Calculated properties

LaY$_{2}$Rh in No. 62 by r2SCAN → resistivity times mean free path along worst axis 40.6 ×10⁻¹⁶ Ω m², spin polarisation of current 5 %
Mn$_{2}$TiSe$_{3}$ in No. 6 by r²SCAN+rVV10 → log moment slope with log volume 0.33, hydrostatic bulk modulus 40.8 GPa